Crystal & System & Theory & Remark & Result \\
\hline
4H-SiC & C-Cl pair (CSi–ClC), most stable configuration of each charge state & DD-r2SCAN & its two charges lie on unlike sites or axes; not checked against measurements & (3+/2+) defect level above the top of the valence band 0.95 eV; pressure coefficient of the (+3/+2) charge transition level with respect to the valence band edge 2 meV/GPa; pressure coefficient of the depth of the (+3/+2) charge transition level below the conduction band edge 1 meV/GPa \\
rs-AlN with 8.33 cation% Zn and 8.33 cation% Sn & cell and ions relaxed to zero stress, single Al$_{40}$Zn$_4$Sn$_4$N$_{48}$ SQS cell & r2SCAN & the same calculation in r2SCAN+rVV10 missed its lab check & total energy relative to the wurtzite structure 425.5 meV per formula unit \\
gas-phase dissociative electron attachment e⁻ + BPhCl2 → BPhCl + Cl⁻ & - & B2GP-PLYP-D3(BJ)//ωB97X-D3(BJ) & not checked against measurements & thermochemical reaction threshold ΔE(0 K) 1.66 eV \\
monoclinic Ga$_2$O$_3$ & C-Fe pair (CO–FeGa), charge +3, spin 2, on the Ga site with 6 O at a mean 2.00 Å and the O site with 3 Ga at a mean 1.87 Å, about Cs symmetry, nucleus: C with 3 O at 1.29 Å and 1 Fe at 2.49 Å, part of the defect, 2.49 Å from the atom with the most spin & DD-PBE0 on HSE06 geometries & - & A$_{iso}$(¹³C) -0.67 MHz; dipolar part of the ¹³C hyperfine interaction, (A∥ − A$_{iso}$)/2 0.95 MHz; integrated spin magnetization in the atom's Voronoi volume -0.001 electrons \\
clean (2 × 1) Ge(001) surface & band of the wag of SiH2 bonded to C and Ge (mixed with the rock of CH3 bonded to Si; Si-C stretch of CH3 bonded to Si; one mode per cell) at the reacting site after the step SiH3CH3(g) → SiH2CH3* + H* (at the two atoms of one dimer (bare Ge and bare Ge)), cell covering 2.6 square nanometres & r2SCAN+rVV10 & not checked against measurements; the product may have lower forms & IR intensity per cell from the dynamic dipole normal to the surface 7.4 km/mol \\
Bi_3 cluster on the clean InP(110) surface & most stable flat-lying geometry & r2SCAN+rVV10 & - & shortest Bi-Bi bond length in the cluster 3.01 Å; shortest distance to a surface P atom 2.61 Å; Σq_Bader over the cluster atoms 0.29 e; sum of the Hirshfeld spin moments of the cluster atoms 0.9 μ_B; cluster adhesion energy referenced to the unrelaxed gas-phase cluster in its supported shape (positive means bound) 3.72 eV \\
amorphous In$_2$O$_3$ & O atom (bonded to 4 In; 2.73 Å from the defect) at an O vacancy holding one H (charge -1; as H on metal; the missing O was bonded to 3 In; nearest metals In at 1.7 Å, In at 1.9 Å, In at 2.2 Å, In at 3.3 Å and In at 3.7 Å) & r2SCAN & not checked against measurements; a learned potential made the glass; the structure isn't a minimum in HSE06; it may ionize in a larger cell; metals trap two of the electrons, and in HSE06 such forms are almost never as stable as charge +1; without the cell's charged background, about 0.2 eV higher per unit of positive charge; with the core hole its sign may differ & ΔE$_B$(O 1s, initial state) with respect to the pristine-film O average -0.05 eV; initial-state oxygen 1s core-electron binding energy minus that of the same atom without the defect 0.03 eV \\
tetragonal TiPbO$_3$ & Ag at an interstitial site (Ag$_\text{i}$) & r2SCAN with HSE06 band edges & a lower state may be missing & E$_{ZPL}$ (electron capture, initial charge +3) 2.38 eV; Franck–Condon shift for electron capture at charge +3 0.95 eV; average vibrational quantum for electron capture by a centre of charge +3 71 meV; HR factor S, lower limit (e⁻ capture, charge state +3) 13.4; configuration-coordinate crossing-point barrier for electron capture by the +3 charge state 0.53 eV; emission linewidth at 300 K for electron capture by the +3 charge state 0.65 eV \\
Br-substituted bixbyite Y$_2$O$_3$(111) (initially bare, 4.6 O nm⁻² replaced, 2 Br for each) & simulation cell with a 1.94 nm² cross-section parallel to the surface & r2SCAN+rVV10 & a rebuilt layer, which a real surface needn't reach & mean Bader charge per added bromine atom bonded to 3 Y -0.72 e; mean Br-Y bond length for added Br bonded to 3 Y 2.931 Å \\
amorphous In-Ga-Zn oxide (In:Ga:Zn = 2:3:1) & O atom (bonded to 1 In and 2 Ga; 2.82 Å from the defect) at an O vacancy with one H 4.2 Å away (charge -1; as H on metal; the missing O was bonded to 2 In and 2 Ga; the metals nearest to the vacant site are In at 1.6 Å, Zn at 1.8 Å, Ga at 1.9 Å, Ga at 3.1 Å and Ga at 3.6 Å) & r2SCAN & such values missed their lab check; a learned potential made the glass; it may ionize in a larger cell; metals trap two of the electrons, and in HSE06 such forms are almost never as stable as charge +1 & nuclear quadrupole coupling constant C_Q of ¹⁷O 4.92 MHz; EFG asymmetry parameter η 0.38 \\
GaN & F-Li pair (FN–LiGa), charge 0, Cs symmetry, local vibrational mode: the 5th highest of 6, in a phonon gap & r2SCAN & its lab check passed, but had no case like this & harmonic isotope shift for ⁷Li → ⁶Li substitution at the defect Li site 8.2 1/cm; change in harmonic vibrational frequency upon ¹⁵N labeling of one ¹⁴N located 1.97 Å from the Li of the defect -3.3 1/cm \\
gas-phase dissociative electron attachment e⁻ + BBr3(NHMe2) → BBr3⁻ + HNMe2 & - & PBE0-D3(BJ)//ωB97X-D3(BJ) & not checked against measurements & thermochemical reaction threshold ΔE(0 K) 0.51 eV \\